DFT results

1. clean W(110) surface, tetrakis(dimethylamido)hafnium adsorbed on a full inhibitor layer of bis(dimethylamino)dimethylsilane (bound by SiMe2(NMe2)2 → SiC4H12N* + C2H6N*; 1.3 per nm²), less one molecule per cell,, 1.48 nm² cell: r2SCAN+rVV10 closest approach of the molecule's Hf to any surface W atom 3.20 Å, closest approach of the molecule's N to any surface W atom 2.24 Å, elevation of the precursor's Hf above the highest non-hydrogen atom of the undisturbed layer -0.7 Å, net charge of the adsorbed molecule by Bader charge analysis -0.26 e